Computed values

Li2CoF6 (space group P4_2/mnm) was studied in r2SCAN meta-GGA, where its ΔEf equals -2.52 eV per atom.
LaPtAu (space group P-62m) was studied in r²SCAN+rVV10, where its net spin moment equals 0.00 μB/atom.